Calculated properties

monoclinic Ga$_{2}$Pt$_{4}$Ni$_{3}$ (space group C2/m, no. 12) / DFT (r2SCAN) / Drude plasma frequency: 4.39 eV / Fermi-surface rms average of v$_{F}$: 3.73 ×10⁵ m/s / ρ·λ: 12.9 ×10⁻¹⁶ Ω m² / minimum plasma energy ħω_p: 4.04 eV / largest intraband plasma frequency: 4.89 eV / ρ × λ (best axis): 12.1 ×10⁻¹⁶ Ω m²
orthorhombic Al$_{5}$Cu$_{5}$Sr$_{2}$ (space group Pmmm, no. 47) / DFT (r2SCAN) / Drude plasma frequency: 5.06 eV / Fermi-surface rms average of v$_{F}$: 6.54 ×10⁵ m/s / ρ·λ: 13.6 ×10⁻¹⁶ Ω m² / minimum plasma energy ħω_p: 4.57 eV / largest intraband plasma frequency: 5.73 eV / ρ × λ (best axis): 11.3 ×10⁻¹⁶ Ω m²
monoclinic Sc$_{6}$PS$_{2}$ (space group C2/m, no. 12) / DFT (r2SCAN) / Drude plasma frequency: 2.06 eV / Fermi-surface rms average of v$_{F}$: 2.41 ×10⁵ m/s / ρ·λ: 29.4 ×10⁻¹⁶ Ω m² / minimum plasma energy ħω_p: 1.88 eV / largest intraband plasma frequency: 2.27 eV / ρ × λ (best axis): 24.5 ×10⁻¹⁶ Ω m²
monoclinic Ga$_{3}$Rh$_{4}$Mg$_{2}$ (space group C2/m, no. 12) / DFT (r2SCAN) / Drude plasma frequency: 4.61 eV / Fermi-surface rms average of v$_{F}$: 6.47 ×10⁵ m/s / ρ·λ: 15.8 ×10⁻¹⁶ Ω m² / minimum plasma energy ħω_p: 2.53 eV / largest intraband plasma frequency: 5.63 eV / ρ × λ (best axis): 11.2 ×10⁻¹⁶ Ω m²
orthorhombic ZnPt$_{4}$Rh$_{5}$ (space group Pmmm, no. 47) / DFT (r2SCAN) / Drude plasma frequency: 5.04 eV / Fermi-surface rms average of v$_{F}$: 3.08 ×10⁵ m/s / ρ·λ: 6.67 ×10⁻¹⁶ Ω m² / minimum plasma energy ħω_p: 4.13 eV / largest intraband plasma frequency: 6.07 eV / ρ × λ (best axis): 4.93 ×10⁻¹⁶ Ω m²
orthorhombic Ir$_{2}$LaGe$_{4}$ (space group Pnma, no. 62) / DFT (r2SCAN) / Drude plasma frequency: 2.75 eV / Fermi-surface rms average of v$_{F}$: 4.42 ×10⁵ m/s / ρ·λ: 30.5 ×10⁻¹⁶ Ω m² / minimum plasma energy ħω_p: 1.84 eV / largest intraband plasma frequency: 3.93 eV / ρ × λ (best axis): 15.6 ×10⁻¹⁶ Ω m²
monoclinic Zn$_{3}$PtBa$_{3}$ (space group C2/m, no. 12) / DFT (r2SCAN) / Drude plasma frequency: 2.36 eV / Fermi-surface rms average of v$_{F}$: 3.32 ×10⁵ m/s / ρ·λ: 31.7 ×10⁻¹⁶ Ω m² / minimum plasma energy ħω_p: 2.04 eV / largest intraband plasma frequency: 2.73 eV / ρ × λ (best axis): 23.9 ×10⁻¹⁶ Ω m²
tetragonal Zn$_{3}$Y$_{2}$Sr (space group P4/mmm, no. 123) / DFT (r2SCAN) / Drude plasma frequency: 3.53 eV / Fermi-surface rms average of v$_{F}$: 4.13 ×10⁵ m/s / ρ·λ: 17.4 ×10⁻¹⁶ Ω m² / minimum plasma energy ħω_p: 2.44 eV / largest intraband plasma frequency: 3.97 eV / ρ × λ (best axis): 14.0 ×10⁻¹⁶ Ω m²
orthorhombic Au$_{6}$Cu$_{5}$Hf (space group Immm, no. 71) / DFT (r2SCAN) / Drude plasma frequency: 5.12 eV / Fermi-surface rms average of v$_{F}$: 7.22 ×10⁵ m/s / ρ·λ: 14.2 ×10⁻¹⁶ Ω m² / minimum plasma energy ħω_p: 3.66 eV / largest intraband plasma frequency: 5.90 eV / ρ × λ (best axis): 11.4 ×10⁻¹⁶ Ω m²
trigonal IrMgLaO$_{6}$ (space group P312, no. 149) / DFT (r2SCAN) / Drude plasma frequency: 1.14 eV / Fermi-surface rms average of v$_{F}$: 1.25 ×10⁵ m/s / ρ·λ: 50.9 ×10⁻¹⁶ Ω m² / minimum plasma energy ħω_p: 1.03 eV / largest intraband plasma frequency: 1.34 eV / ρ × λ (best axis): 37.0 ×10⁻¹⁶ Ω m²
Ta2WRu5B2 (space group P4/mbm) / DFT (r2SCAN) / Drude plasma frequency: 3.53 eV / Fermi-surface rms average of v$_{F}$: 5.24 ×10⁵ m/s / ρ·λ: 21.1 ×10⁻¹⁶ Ω m² / minimum plasma energy ħω_p: 0.79 eV / largest intraband plasma frequency: 6.01 eV / ρ × λ (best axis): 7.30 ×10⁻¹⁶ Ω m²
tetragonal Ir$_{9}$RuFe$_{2}$ (space group P4/mmm, no. 123) / DFT (r2SCAN) / Drude plasma frequency: 4.04 eV / Fermi-surface rms average of v$_{F}$: 3.33 ×10⁵ m/s / ρ·λ: 11.4 ×10⁻¹⁶ Ω m² / minimum plasma energy ħω_p: 3.33 eV / largest intraband plasma frequency: 4.35 eV / ρ × λ (best axis): 9.91 ×10⁻¹⁶ Ω m²
tetragonal Pb$_{2}$Rh (space group I4/mcm, no. 140) / DFT (r2SCAN) / Drude plasma frequency: 4.34 eV / Fermi-surface rms average of v$_{F}$: 5.67 ×10⁵ m/s / ρ·λ: 16.7 ×10⁻¹⁶ Ω m² / minimum plasma energy ħω_p: 3.71 eV / largest intraband plasma frequency: 4.61 eV / ρ × λ (best axis): 15.2 ×10⁻¹⁶ Ω m²
orthorhombic Sc$_{4}$YS$_{5}$ (space group Immm, no. 71) / DFT (r2SCAN) / Drude plasma frequency: 6.13 eV / Fermi-surface rms average of v$_{F}$: 7.20 ×10⁵ m/s / ρ·λ: 9.85 ×10⁻¹⁶ Ω m² / minimum plasma energy ħω_p: 5.87 eV / largest intraband plasma frequency: 6.42 eV / ρ × λ (best axis): 9.04 ×10⁻¹⁶ Ω m²
tetragonal VRh$_{2}$Ge (space group I4/mmm, no. 139) / DFT (r2SCAN) / Drude plasma frequency: 3.23 eV / Fermi-surface rms average of v$_{F}$: 3.84 ×10⁵ m/s / ρ·λ: 20.9 ×10⁻¹⁶ Ω m² / minimum plasma energy ħω_p: 2.20 eV / largest intraband plasma frequency: 4.65 eV / ρ × λ (best axis): 12.0 ×10⁻¹⁶ Ω m²
tetragonal Mo$_{3}$Nb$_{5}$ (space group P4/mmm, no. 123) / DFT (r2SCAN) / Drude plasma frequency: 7.11 eV / Fermi-surface rms average of v$_{F}$: 7.06 ×10⁵ m/s / ρ·λ: 7.18 ×10⁻¹⁶ Ω m² / minimum plasma energy ħω_p: 6.16 eV / largest intraband plasma frequency: 7.54 eV / ρ × λ (best axis): 6.34 ×10⁻¹⁶ Ω m²
rhombohedral Mg$_{17}$YLa (space group R3m, no. 160) / DFT (r2SCAN) / Drude plasma frequency: 3.06 eV / Fermi-surface rms average of v$_{F}$: 4.94 ×10⁵ m/s / ρ·λ: 27.4 ×10⁻¹⁶ Ω m² / minimum plasma energy ħω_p: 2.96 eV / largest intraband plasma frequency: 3.26 eV / ρ × λ (best axis): 24.7 ×10⁻¹⁶ Ω m²
orthorhombic Sc$_{4}$SrO$_{6}$ (space group Cmcm, no. 63) / DFT (r2SCAN) / Drude plasma frequency: 2.74 eV / Fermi-surface rms average of v$_{F}$: 3.27 ×10⁵ m/s / ρ·λ: 23.5 ×10⁻¹⁶ Ω m² / minimum plasma energy ħω_p: 1.11 eV / largest intraband plasma frequency: 3.32 eV / ρ × λ (best axis): 16.9 ×10⁻¹⁶ Ω m²
tetragonal AlYLa (space group I4mm, no. 107) / DFT (r2SCAN) / Drude plasma frequency: 3.05 eV / Fermi-surface rms average of v$_{F}$: 3.92 ×10⁵ m/s / ρ·λ: 21.9 ×10⁻¹⁶ Ω m² / minimum plasma energy ħω_p: 2.40 eV / largest intraband plasma frequency: 3.33 eV / ρ × λ (best axis): 19.0 ×10⁻¹⁶ Ω m²
tetragonal BiSn$_{3}$Pt$_{12}$ (space group P4/mmm, no. 123) / DFT (r2SCAN) / Drude plasma frequency: 2.28 eV / Fermi-surface rms average of v$_{F}$: 3.60 ×10⁵ m/s / ρ·λ: 37.1 ×10⁻¹⁶ Ω m² / minimum plasma energy ħω_p: 1.80 eV / largest intraband plasma frequency: 2.49 eV / ρ × λ (best axis): 31.2 ×10⁻¹⁶ Ω m²
hexagonal Co$_{6}$TiAs$_{4}$ (space group P$\bar{6}$m2, no. 187) / DFT (r2SCAN) / Drude plasma frequency: 1.84 eV / Fermi-surface rms average of v$_{F}$: 2.11 ×10⁵ m/s / ρ·λ: 34.2 ×10⁻¹⁶ Ω m² / minimum plasma energy ħω_p: 1.34 eV / largest intraband plasma frequency: 2.56 eV / ρ × λ (best axis): 17.8 ×10⁻¹⁶ Ω m²
tetragonal CuRhCaGe$_{2}$ (space group I$\bar{4}$m2, no. 119) / DFT (r2SCAN) / Drude plasma frequency: 5.01 eV / Fermi-surface rms average of v$_{F}$: 5.60 ×10⁵ m/s / ρ·λ: 11.9 ×10⁻¹⁶ Ω m² / minimum plasma energy ħω_p: 4.96 eV / largest intraband plasma frequency: 5.11 eV / ρ × λ (best axis): 11.4 ×10⁻¹⁶ Ω m²
CaAu7Ga2Sn2 (space group Cmmm) / DFT (r2SCAN) / Drude plasma frequency: 5.04 eV / Fermi-surface rms average of v$_{F}$: 8.19 ×10⁵ m/s / ρ·λ: 16.9 ×10⁻¹⁶ Ω m² / minimum plasma energy ħω_p: 4.70 eV / largest intraband plasma frequency: 5.24 eV / ρ × λ (best axis): 15.9 ×10⁻¹⁶ Ω m²
La6Co2Sb (space group Immm) / DFT (r2SCAN) / Drude plasma frequency: 1.98 eV / Fermi-surface rms average of v$_{F}$: 2.31 ×10⁵ m/s / ρ·λ: 31.3 ×10⁻¹⁶ Ω m² / minimum plasma energy ħω_p: 1.89 eV / largest intraband plasma frequency: 2.13 eV / ρ × λ (best axis): 27.8 ×10⁻¹⁶ Ω m²
monoclinic BiPd$_{2}$Mg$_{8}$ (space group C2/m, no. 12) / DFT (r2SCAN) / Drude plasma frequency: 4.70 eV / Fermi-surface rms average of v$_{F}$: 6.88 ×10⁵ m/s / ρ·λ: 16.3 ×10⁻¹⁶ Ω m² / minimum plasma energy ħω_p: 4.23 eV / largest intraband plasma frequency: 5.17 eV / ρ × λ (best axis): 14.0 ×10⁻¹⁶ Ω m²
tetragonal PdIr$_{2}$Rh$_{9}$ (space group P4/mmm, no. 123) / DFT (r2SCAN) / Drude plasma frequency: 7.08 eV / Fermi-surface rms average of v$_{F}$: 4.76 ×10⁵ m/s / ρ·λ: 5.03 ×10⁻¹⁶ Ω m² / minimum plasma energy ħω_p: 5.93 eV / largest intraband plasma frequency: 7.59 eV / ρ × λ (best axis): 4.46 ×10⁻¹⁶ Ω m²
hexagonal SnRh$_{2}$Mg$_{4}$Si (space group P$\bar{6}$m2, no. 187) / DFT (r2SCAN) / Drude plasma frequency: 5.08 eV / Fermi-surface rms average of v$_{F}$: 8.33 ×10⁵ m/s / ρ·λ: 17.1 ×10⁻¹⁶ Ω m² / minimum plasma energy ħω_p: 1.63 eV / largest intraband plasma frequency: 6.12 eV / ρ × λ (best axis): 12.2 ×10⁻¹⁶ Ω m²
monoclinic AgPSe$_{3}$ (space group P2$_{1}$/c, no. 14) / r2SCAN+rVV10 / Drude plasma frequency: 1.10 eV / Fermi-surface rms average of v$_{F}$: 2.63 ×10⁵ m/s / ρ·λ: 116 ×10⁻¹⁶ Ω m² / minimum plasma energy ħω_p: 0.47 eV / largest intraband plasma frequency: 1.44 eV / ρ × λ (best axis): 72.0 ×10⁻¹⁶ Ω m²
orthorhombic CuRuZr$_{4}$ (space group Cmmm, no. 65) / DFT (r2SCAN) / Drude plasma frequency: 3.71 eV / Fermi-surface rms average of v$_{F}$: 4.20 ×10⁵ m/s / ρ·λ: 16.2 ×10⁻¹⁶ Ω m² / minimum plasma energy ħω_p: 3.34 eV / largest intraband plasma frequency: 4.03 eV / ρ × λ (best axis): 13.7 ×10⁻¹⁶ Ω m²
hexagonal Al$_{5}$Mn (space group P$\bar{6}$2m, no. 189) / DFT (r2SCAN) / Drude plasma frequency: 4.10 eV / Fermi-surface rms average of v$_{F}$: 4.85 ×10⁵ m/s / ρ·λ: 15.4 ×10⁻¹⁶ Ω m² / minimum plasma energy ħω_p: 3.95 eV / largest intraband plasma frequency: 4.39 eV / ρ × λ (best axis): 12.7 ×10⁻¹⁶ Ω m²
tetragonal Ta$_{3}$ZrC$_{4}$ (space group I4/mmm, no. 139) / DFT (r2SCAN) / Drude plasma frequency: 6.96 eV / Fermi-surface rms average of v$_{F}$: 8.55 ×10⁵ m/s / ρ·λ: 8.90 ×10⁻¹⁶ Ω m² / minimum plasma energy ħω_p: 6.15 eV / largest intraband plasma frequency: 7.33 eV / ρ × λ (best axis): 8.21 ×10⁻¹⁶ Ω m²
orthorhombic Sn$_{6}$IrY$_{2}$ (space group Cmmm, no. 65) / DFT (r2SCAN) / Drude plasma frequency: 4.29 eV / Fermi-surface rms average of v$_{F}$: 6.70 ×10⁵ m/s / ρ·λ: 18.7 ×10⁻¹⁶ Ω m² / minimum plasma energy ħω_p: 3.17 eV / largest intraband plasma frequency: 5.24 eV / ρ × λ (best axis): 13.2 ×10⁻¹⁶ Ω m²